Computed values

1. one S atom on free-standing graphene with a six-atom hole (one ring) whose 6 rim atoms each carry one H: r²SCAN+rVV10 (remark: r2SCAN+rVV10 missed the one such barrier measured) transition-state energy E_TS for penetration (isolated-atom reference) -0.26 eV, energy at the transition state for passing through, with respect to adsorption on the pristine sheet 0.31 eV